Compound; Space group; Case; Theory; Result
orthorhombic Pb3HfNb2O9; Cmmm, No. 65; +2% biaxial strain in the (100) plane, other dimensions held; LDA; "mean distance to the nearest neighbour 2.192 Å; shortest distance from O to its first shell of neighbours 2.002 Å; longest distance from O to its first shell of neighbours 2.071 Å"
rhombohedral SiGe; R-3m, No. 166; -1.5% biaxial strain in the (11-20) plane, other dimensions held; PBEsol; "mean distance to the nearest neighbour 2.345 Å; shortest distance from Si to its first shell of neighbours 2.320 Å; longest distance from Si to its first shell of neighbours 2.380 Å"
trigonal Ga2AlAs3; P3m1, No. 156; +2.4% biaxial strain in the (0001) plane, other dimensions held; PBEsol; "mean distance to the nearest neighbour 2.485 Å; shortest distance from As to its first shell of neighbours 2.481 Å"
Sr2ZrTiO6; I4/m; +1.8% shear strain between [100] and [001]; PBEsol; "mean distance to the nearest neighbour 2.089 Å; shortest distance from O to its first shell of neighbours 1.956 Å; longest distance from O to its first shell of neighbours 2.085 Å"
V5B2Si T2 phase; -; +2% uniaxial strain along [110], other dimensions held; r2SCAN; "mean distance to the nearest neighbour 2.187 Å; shortest distance from V to its first shell of neighbours 2.233 Å; longest distance from V to its first shell of neighbours 2.674 Å"
tetragonal ScInN2; P4/mmm, No. 123; +3.6% uniaxial strain along [110], other dimensions held; PBE; "mean distance to the nearest neighbour 2.296 Å; shortest distance from N to its first shell of neighbours 2.296 Å; longest distance from N to its first shell of neighbours 2.378 Å"
MoWTe4; -; 2D form; PBEsol; "mean distance to the nearest neighbour 2.702 Å; height between the outermost atoms 3.612 Å; lattice constant a 3.487 Å; lattice constant b 6.038 Å; mean distance from the W site to its 8 nearest neighbours 2.900 Å"
rhombohedral InSbSeTe2; R3m, No. 160; +1.5% uniaxial strain along [1-100], other dimensions held; PBE+D3(BJ); "mean distance to the nearest neighbour 2.904 Å; shortest distance from In to its first shell of neighbours 2.758 Å; longest distance from In to its first shell of neighbours 3.116 Å"
Ca2Zr2Ni3O8; I4/mmm; on the lattice of Sr2Zr2Ni3O8; PBEsol; "mean distance to the nearest neighbour 2.016 Å; mean distance from the Ca site to its 4 nearest neighbours 2.174 Å"
hexagonal Mn6GaSn; P-6m2, No. 187; +1.6% uniaxial strain along [0001], other dimensions held; PBEsol; "mean distance to the nearest neighbour 2.481 Å; shortest distance from Ga to its first shell of neighbours 2.621 Å; longest distance from Ga to its first shell of neighbours 2.631 Å"
ReSeTe; -; 2D form; PBEsol; "mean distance to the nearest neighbour 2.545 Å; height between the outermost atoms 3.495 Å; lattice constant a 3.613 Å; lattice constant b 5.931 Å; mean distance from the Re site to its 6 nearest neighbours 2.589 Å"
InGa2As2Bi; P3m1; on the lattice of InGa2As2Sb; PBE; "mean distance to the nearest neighbour 2.573 Å; mean distance from the Bi site to its 4 nearest neighbours 2.805 Å"